{"compound": "LiBaAgSe2", "space_group": "P3m1", "method": "r2SCAN+rVV10", "formation energy [eV/atom]": -1.40}